First-principles data

[B2GP-PLYP-D3(BJ)//ωB97X-D3(BJ)] gas-phase ion-pair formation e⁻ + SnCl2(OMe) → SnCl(OMe)⁺ + Cl⁻ + e⁻ (remark: not checked against measurements): thermochemical threshold energy at 0 K = 7.58 eV
[ωB97M-V/C-PCM//B3LYP-D4] OH⁻-induced cleavage in water of the Si–Ge bond in a Si(OSiH3)2(GeH3)-GeH3 cluster representing SiGe below its native oxide layer, microsolvated by 3 extra waters, 1 mol/L etchant, associative route (remark: this method missed its lab check; ωB97M-V's barriers for Ge and SiGe are far above those from measured etch rates): Gibbs energy barrier at 25 °C (largest rise from the reactants or any minimum reached first) = 48.5 kJ/mol, log10 of the Eyring rate per bond in s⁻¹ (25 °C, 1 mol/L of etchant) = 4.3
[HSE06 on r2SCAN geometries] interstitial Ni atom in OSG (SiCOH) with two methyl groups per three Si atoms, charge q = +1, average of all cells (remark: not checked against measurements; the glass is a bond-switching model): barrier to migrate 10 Å from its lowest site = 0.94 eV
[HSE06 ΔSCF on r2SCAN+rVV10 geometries] unpassivated silicon (100) in the p(2×2) tilted-dimer structure, Pt atom (bonded to 4 C, and to Si of the surface) of intact adsorbed Pt(MeCp)Me3, adsorption density 0.85 nm⁻² (remark: not checked against measurements; partly dissociated, with a bond stretched by over 18%; at best metastable, as a reacted form is lower; less sure, as electrons probably drifted into a level that the hole pulls down; less sure for a transition metal in a compound): core-level Pt 4f7/2 binding-energy shift (relative to Pt bonded to 8 C in gaseous Pt(MeCp)Me3) = -0.47 eV
[DFT (PBEsol)] PdAl (P213, #198), palladium vacancy (remark: the same calculation in r2SCAN missed its lab check on diffusion in compounds): migration barrier = 2.03 eV, activation energy of diffusion, formation plus migration (stoichiometric crystal at 300 °C) = 3.68 eV
[RPBE] Al_2 cluster adsorbed on Ir(111), minimum-energy configuration found, non-reacted with the surface (remark: the same calculation in r2SCAN+rVV10 missed its lab check): binding energy per atom against isolated adatoms (positive if bound) = 0.04 eV, energy to detach one atom as an isolated adatom = 0.08 eV, energy per atom relative to the bulk metal = -0.82 eV, binding energy per atom against free atoms (positive if bound) = 3.98 eV
[DFT (r2SCAN)] WC (P-6m2, #187), free-standing [2-1-10] nanowire (d = 1.54 nm), 52-atom W26C26 repeat unit: share of the bulk's bonds lost in the ideal cut (bonds of up to 2.64 Å) = 14 %, share of undercoordinated atoms in the ideal cut = 40 %
[r2SCAN+rVV10] enol acetylacetone adsorbed on clean Ta(110), adsorbed as the whole molecule, 0.81 per square nanometre (remark: this method missed its lab check): adsorption energy (negative if bound) = -3.93 eV
[r2SCAN+rVV10] polar o-phase (Pca21) HfO2 (011) film with 8 layers of metal ions and vacuum on both sides, polar c direction, ε∥ = -3% (biaxial), both faces bare (remark: not checked against measurements; it may have no barrier to the lower form; only metastable): spacing between cation layers 1 and 2 (counted from the polarization's positive face) = 1.908 Å, spacing between cation layers 2 and 3 (counted from the polarization's positive face) = 1.818 Å, spacing between cation layers 3 and 4 (counted from the polarization's positive face) = 1.787 Å, spacing between cation layers 4 and 5 (counted from the polarization's positive face) = 1.875 Å, spacing between cation layers 5 and 6 (counted from the polarization's positive face) = 1.778 Å, spacing between cation layers 6 and 7 (counted from the polarization's positive face) = 1.984 Å
[LAK on r2SCAN geometries] indium gallium oxide (amorphous, 1 In per 5 Ga), O atom (bonded to 2 In and 1 Ga; 2.99 Å from the defect) at interstitial H (charge +1; as a hydroxyl; nearest metals Ga at 2.4 Å, Ga at 2.5 Å, In at 2.5 Å, Ga at 2.8 Å and Ga at 2.9 Å) (remark: such values missed their lab check; a learned potential made the glass): quadrupole coupling C_Q of ¹⁷O = 3.84 MHz
[DFT (r2SCAN)] indium gallium oxide (amorphous, 1 In per 2 Ga), Ga atom (neighbours O at 1.85, 1.86, 1.87 and 1.87 Å; nearest metal Ga at 3.03 Å; 3.97 Å from the defect) at an O vacancy (charge +1; the missing O was bonded to 4 Ga; nearest metals Ga at 1.9 Å, Ga at 2.3 Å, Ga at 2.3 Å, Ga at 2.4 Å and Ga at 3.2 Å) (remark: not checked against measurements; a learned potential made the glass; this method's Ga and In couplings were 30 to 70% too small in two measured radicals; the isotropic part lacks core polarization; this form is never the stable one in HSE06): isotropic ⁶⁹Ga hyperfine coupling = 41.5 MHz, principal ⁶⁹Ga hyperfine value (smallest in size) = 38.9 MHz, principal ⁶⁹Ga hyperfine value (middle in size) = 39.6 MHz, principal ⁶⁹Ga hyperfine value (largest in size) = 45.9 MHz
[r2SCAN+rVV10] silanol-terminated SiO2(101) in the α-cristobalite structure, αOH = 4.9 OH/nm² (single silanols only), reaction O-H* + SiMe3(NMe2) + H2O → O-SiMe3* + HNMe2 + H2O (first ligand exchange), surface cell area 1.63 nm² (remark: this method missed its lab check on barriers; a lower path may exist): activation barrier (from an intermediate) = 0.58 eV, transition-state energy (relative to the separated reactants) = -1.18 eV, reverse barrier (from the adsorbed products) = 0.87 eV, overall barrier (largest rise from any state to a later one, desorption included) = 1.05 eV
[transition-state theory on r2SCAN+rVV10] amorphous Ta2O5 surface with an OH density of 4.7 nm⁻², reaction O-H* + Ru(EtCp)2 → O-Ru(EtCp)* + EtCpH (Ru(EtCp)2 = bis(ethylcyclopentadienyl)ruthenium) at a full inhibitor layer of ethanol (bound by EtOH + OH* → C2H5O* + H2O; 4.7 per nm²), less one molecule per cell,, surface cell area 1.27 nm², p = 10 Pa (remark: not checked against measurements; from a constrained structure, not a true saddle; one patch of a glass that a learned potential made; the slab has a lower form; with estimated vibrations): log10 of the net rate per site in s⁻¹, ignoring competing reactions (150 °C) = -13.6, log10 of the net rate per site in s⁻¹, ignoring competing reactions (250 °C) = -11.5, log10 of the net rate per site in s⁻¹, ignoring competing reactions (350 °C) = -10.0
[PBEsol + a Boltzmann size-effect model] Ni3Sn (Pmmn), averaged over orientations, single crystal with fully diffuse surfaces, with the a axis shorter than b (remark: not checked against measurements; its bulk resistivity comes from a calculation that missed its lab check): square-wire resistivity at 295 K (5 nm wide) = 28.0 μΩ cm, square-wire resistivity at 295 K (10 nm wide) = 17.7 μΩ cm, square-wire resistivity at 295 K (20 nm wide) = 12.5 μΩ cm, square-wire resistivity at 295 K (50 nm wide) = 9.37 μΩ cm
[HSE06 ΔSCF on r2SCAN+rVV10 geometries] pristine (0001) facet of α-phase Al2O3, surface Al atom (bonded to 3 O, and to N of the adsorbate; 0.6 Å above the adsorbate-free surface's top heavy atom; one of 2 alike) beside reacted SiMe2(NMe2)2 (split into C4H12NSi (on Al and O) and C2H6N (on Al)), adsorption density 0.73 nm⁻² (remark: its lab check passed, but had no case like this; its calibration, in a metal, may not carry over; other products may be lower): core-level Al 2p3/2 binding energy (from the vacuum level of the adsorbate-free surface, calibrated to one measured line) = 77.82 eV
[r2SCAN+rVV10] amorphous silicon oxycarbide with 9% C and no H (modelled as Si42C10O64), one N2 molecule, at one cell's bottleneck, in a ring of 6 Si, 1 C and 5 O atoms, centred 1.73 Å from the nearest atom of the undisturbed glass, closest contact N to O 2.29 Å, at the transition state (remark: the glass is a bond-switching model; for the intact gas, which may also react with the glass): harmonic wavenumber of the guest with the glass held still (highest mode) = 2470 cm-1, harmonic wavenumber of the guest with the glass held still (2nd highest mode) = 380 cm-1, harmonic wavenumber of the guest with the glass held still (3rd highest mode) = 340 cm-1, harmonic wavenumber of the guest with the glass held still (4th highest mode) = 320 cm-1, harmonic wavenumber of the guest with the glass held still (5th highest mode) = 140 cm-1